crystal  space group  case  functional  remark  result
Sc2SbTe  P4/mmm  S_Te defect, 1 in 8  LDA  doubtful  density of electronic states g(E) within roughly 0.4 eV on either side of the Fermi level 0.499 states/eV per atom
SrY2S3  P-3m1  (11-20) slab, 4.0 Å film  PBEsol  -  surface energy 1.03 J/m^2
Rb3Na6Sb2AsO12  I222  -  r2SCAN  -  V/N 16.5 Å3/atom
BaAgSi  P6_3/mmc  (11-20) slab, 10.9 Å film  PBEsol  -  surface energy 0.84 J/m^2
MnIr8  I4/mmm  Ru_Ir defect (next to 10 Ir and 2 Mn), 1 in 24  optPBE-vdW  doubtful  net spin magnetic moment per cell 3.496 μ_B
Ba4Sr3Ca2  C2/m  -  optB88-vdW  -  density of electronic states g(E) within roughly 0.2 eV on either side of the Fermi level 1.433 states/eV per atom
Sc2RuBi  P4/mmm  (110) surface, 4.6 Å film  HSE06  -  calculated bandgap 0.00 eV
InGa2AsSb2  Imm2  -  PBEsol+D3(BJ)  doubtful: it includes the strain energy of another functional's geometry  formation energy -0.08 eV/atom